ZnIr2Se4 (Fd-3m) by r2SCAN+SOC (remark: The undoped crystal's own electrons and holes change the coefficient by 10 μV/K or more up to 10¹⁸ per cm³ at 600 K and up to 10¹⁹ at 900 K, and the second set's often at heavier doping and lower temperature too. Those values, of which some even have their sign reversed, hang on the gap, and on giving electrons and holes the same relaxation time. r2SCAN usually makes a gap too narrow. HSE06 gives these bands a gap of 1.59 eV) => intrinsic σ/τ at 600 K 0.0041 ×10¹⁸ per Ω m s, intrinsic σ/τ at 900 K 0.12 ×10¹⁸ per Ω m s
rocksalt LaSb (Fm-3m) by HSE06+SOC => intrinsic σ/τ at 300 K 47 ×10¹⁸ per Ω m s, intrinsic σ/τ at 600 K 49 ×10¹⁸ per Ω m s, intrinsic σ/τ at 900 K 51 ×10¹⁸ per Ω m s
Cd5TeS4 (R3m) by HSE06+SOC => undoped electrical conductivity over relaxation time along the a axis at 300 K 0.0031 ×10¹⁸ per Ω m s, undoped electrical conductivity over relaxation time along the a axis at 600 K 0.14 ×10¹⁸ per Ω m s, undoped electrical conductivity over relaxation time along the a axis at 900 K 0.61 ×10¹⁸ per Ω m s, c-axis electrical conductivity per relaxation time σ/τ of the undoped material at 300 K 0.0017 ×10¹⁸ per Ω m s, c-axis electrical conductivity per relaxation time σ/τ of the undoped material at 600 K 0.084 ×10¹⁸ per Ω m s, c-axis electrical conductivity per relaxation time σ/τ of the undoped material at 900 K 0.37 ×10¹⁸ per Ω m s
HgCd3S4 (Pmn21) by r2SCAN+SOC => undoped electrical conductivity over relaxation time along the a axis at 900 K 0.0049 ×10¹⁸ per Ω m s, undoped electrical conductivity over relaxation time along the b axis at 900 K 0.0048 ×10¹⁸ per Ω m s, c-axis electrical conductivity per relaxation time σ/τ of the undoped material at 900 K 0.0052 ×10¹⁸ per Ω m s